First-principles data

Q: What does r2SCAN+rVV10 give for one Kr atom in amorphous phase of InGaZnO4 (at rest in the lowest-energy site of one cell, centered 2.27 Å from the nearest atom of the pristine glass, shortest contact Kr–Zn 2.65 Å) (remark: a learned potential made the glass; bonds of the glass change)?
A: The Bader atomic charge Q(Kr) is 0.02 e, the displacement of the most displaced atom of the amorphous host is 1.11 Å and the E_strain (glass) is 0.83 eV.